{"formula": "rock-salt PbSe", "sg": "Fm-3m", "case": "interstitial Ru", "xc": "r2SCAN+rVV10", "remark": "this charge state isn't settled", "minimum Ru–Se interatomic distance in charge state +3 [Å]": 2.50, "minimum Ru–Se interatomic distance in charge state +2 [Å]": 2.54, "minimum Ru–Se interatomic distance in charge state +1 [Å]": 2.54}
{"formula": "MgSe4Zn3", "sg": "P-43m", "case": "substitutional Ru on the Zn site, ordered alloy", "xc": "r2SCAN", "minimum Ru–Se interatomic distance in charge state +2 [Å]": 2.38, "Ru displacement from the ideal lattice site, charge state +2 [Å]": 0.02, "minimum Ru–Se interatomic distance in charge state +1 [Å]": 2.43, "Ru displacement from the ideal lattice site, charge state +1 [Å]": 0.08, "minimum Ru–Se interatomic distance in charge state 0 [Å]": 2.56, "Ru displacement from the ideal lattice site, charge state 0 [Å]": 0.01}